First-principles data

PBE gives Au2SnS3 in Imm2 (on the lattice of Au2SnSe3) a computed VBM–CBM gap of 0.00 eV.

r2SCAN gives Pb4Nb2O9 in P-3m1 a computed VBM–CBM gap of 2.70 eV.

Experimentally, Nb0.1Ti0.9 (alloy) has a band gap of 0 eV (a metal, no gap). WC gives Ti9Nb in P-6m2 a computed VBM–CBM gap of 0.00 eV.

r2SCAN gives Ta5WN3 in Cm a computed VBM–CBM gap of 0.00 eV.